Calculated properties

O vacancy in the interfacial region of orthorhombic Hf0.5Zr0.5O2(100) on amorphous Al2O3, 5.1 Å into the amorphous Al2O3 from interface 2, at a site bonded to 3 Al
functional: HISS
remark: one site in one model; a metastable level in HSE06; a lower structure may be missing; the same calculation in HSE06 missed its lab check
(+2/+1) charge transition level above the VBM of orthorhombic Hf0.5Zr0.5O2: 4.09 eV

O interstitial (O_i) near the interface, o-Hf0.5Zr0.5O2(100) on a-SiO2, 4.4 Å into the amorphous SiO2 from interface 1, bonded to 2 Si at charge 0, bonded to 2 Si at charge -2
functional: r2SCAN
remark: one site in one model; the defect moves or rebonds away from this site; not converged with the cell's size; its depth differs with its charge; the same calculation in HSE06 missed its lab check
(-1/-2) charge transition level above the VBM of orthorhombic Hf0.5Zr0.5O2: 3.77 eV